Computed values

DFT-r2SCAN run on MgIn2O4 (space group P4122, No. 91) finished: percent change of axes for 1 percent of volume (a) = 0.34, percent change of axes for 1 percent of volume (c) = 0.32